Within LC-ωPBE-D3(BJ)/SMD//B3LYP-D4 with no outer waters, the aqueous-phase conversion of [SiF₃(OH)₂]⁻ to [SiF₄(OH)]⁻ by HF with release of H₂O (remark: not checked against measurements, and ωB97M-V/SMD's mean absolute error on binding constants is 8.1 log units) is found to have a decadic logarithm of Keq at 25 °C of 6.7.